Mo2SSe3, sheet, +3% uniaxial strain along a shortest lattice vector by MACE-MPA-0 (machine-learned potential) => strain-induced change in total energy 8.731 meV/atom, uniaxial stress (tension positive) 2.834 N/m
ordered ZrW0.5Mo0.5N2 (space group Cm, monoclinic), biaxially strained by +1% in the (001) plane, cell otherwise fixed by DFT-PBEsol => calculated electronic band gap 0.00 eV
ordered Zr0.25Ti0.75O2 (space group Cm, monoclinic), shear strain of +3% between the [001] and [010] directions by DFT-PBE (remark: doubtful: the cells may differ in a second way, such as a distortion that only some of them made, so their differences needn't come from the stated change) => average nearest-neighbor distance ⟨d_NN⟩ 1.930 angstrom, smallest first-neighbour distance of zirconium 2.018 angstrom, distance from Zr to its farthest first-shell neighbor 2.192 angstrom
GeSiW (space group I4mm, tetragonal), pressurized to 12 GPa by DFT (LDA) => calculated electronic band gap 0.00 eV
MgSnN2 (space group I-42d) by PET-OMAD-S+D3(BJ) (machine-learned potential) => volume per atom 13.7 Å3/atom
Nb3O8W (space group Cmmm, orthorhombic) by WC (remark: doubtful: it includes the strain energy of another functional's geometry) => formation energy -2.41 eV per atom
InNbC2 (space group P63mc), +2.4% biaxial strain in the (11-20) plane by DFT-r2SCAN => calculated minimum direct band gap 1.150 eV
δ-MoN (space group P63mc), -1.5% biaxial strain in the (0001) plane by DFT-PBE => electronic density of states near the Fermi level (within about 0.4 eV) 0.423 states/eV per atom, strain-induced change in total energy 9.314 meV/atom, mean in-plane stress (negative in compression) -9.489 GPa
Hf2NbO8Zr (space group Amm2, orthorhombic), uniaxially strained by +1.5% along [100], zero transverse strain by DFT-PBE => calculated electronic band gap 0.00 eV
BCu3Ga2Ti3 (space group Amm2, orthorhombic) by DFT-r2SCAN => electronic density of states near the Fermi level (within about 0.2 eV) 0.647 states/eV per atom
GeHf2O6 (space group C222, orthorhombic), ε_biax = +0.5% in the (100) plane by DFT-PBE => cell parameter a 5.998 angstrom, b-axis length 10.17 angstrom, unit-cell parameter c 6.564 angstrom, ρ 4.358 g/cm3, average nearest-neighbor distance ⟨d_NN⟩ 1.841 angstrom, smallest first-neighbour distance of germanium 1.758 angstrom
rock-salt aluminium arsenide (space group Fm-3m, cubic) by GFN1-xTB (tight binding) => bulk modulus K 91 GPa [experiment: AlAs (zincblende, F-43m): bulk modulus 77 GPa]
BaHf3O9Sr2 (space group P4/mmm, tetragonal), at the lattice parameters of BaSr2Ru3O9 by DFT-PBEsol => calculated minimum direct band gap 3.776 eV
HfTi5N6 (space group C2/m), +1.6% biaxial strain in the (010) plane by PET-MAD-S 1.6 (machine-learned potential) => volume per atom 10.1 Å3/atom
Mo6TaTi (space group P4/mmm, tetragonal), pressurized to 3 GPa by revPBE => electronic density of states near the Fermi level (within about 0.2 eV) 0.575 states/eV per atom
CdGeLi2 (space group Fm-3m, cubic) by DFT-r2SCAN (remark: without LO-TO splitting) => highest phonon wavenumber at q = 0 (without LO–TO splitting) 329 1/cm
BaO8P2Sr2 (space group R-3m, rhombohedral) by DFT-PBE => CBM effective mass 0.43 m₀
ordered Sn0.5Si0.5HfO4 (space group Cmm2, orthorhombic) by DFT-PBEsol => formation energy -2.78 eV per atom
As2Hf3PRu3 (space group P-6, hexagonal), ε_biax = -1.5% in the (11-20) plane by DFT-PBEsol => unit-cell parameter c 3.806 angstrom, ρ 12.34 g/cm3, average nearest-neighbor distance ⟨d_NN⟩ 2.516 angstrom, smallest first-neighbour distance of hafnium 2.654 angstrom, distance from Hf to its farthest first-shell neighbor 3.508 angstrom, out-of-plane strain normal to (11-20) 1.386 %
layered perovskite Sr2RuO4 (space group I4/mmm), -0.8% biaxial strain in the (001) plane by DFT-PBE => cell parameter a 3.850 angstrom, unit-cell parameter c 12.96 angstrom, ρ 5.885 g/cm3, average nearest-neighbor distance ⟨d_NN⟩ 2.128 angstrom, smallest first-neighbour distance of strontium 2.454 angstrom, distance from Sr to its farthest first-shell neighbor 2.729 angstrom [experiment: unstrained Sr2RuO4 (K2NiF4 type, I4/mmm): a = 3.875, c = 12.728 Å, density 5.911 g/cm³]
AsClMg2 (space group R3m, rhombohedral), pressurized to 2 GPa by PET-OMAD-S (machine-learned potential) => softest optical mode frequency at q = 0 (negative if unstable) 64.64 1/cm
ordered Ge0.25Si0.75O2 (space group C2, monoclinic), pressurized to 8 GPa by rigid-ion Morse (force field) => volume per atom 11.4 Å3/atom
ordered MgS0.6Se0.4 (space group R3m, rhombohedral) by MACE-MPA-0 (machine-learned potential) => G_Hill 16.84 GPa, Young's modulus E in the Hill approximation 45.49 GPa, Poisson's ratio from the Hill-averaged bulk and shear moduli 0.351, longitudinal wave velocity of the polycrystalline aggregate 5.396 km/s, polycrystalline transverse sound velocity 2.588 km/s, θ_D^el 297.1 K
ordered Ta0.5Nb0.5MoCo6 (space group P-6m2, hexagonal) by DFT-PBE => cell parameter a 5.132 angstrom, unit-cell parameter c 8.235 angstrom, ρ 10.37 g/cm3, average nearest-neighbor distance ⟨d_NN⟩ 2.489 angstrom, smallest first-neighbour distance of tantalum 2.566 angstrom, distance from Ta to its farthest first-shell neighbor 2.583 angstrom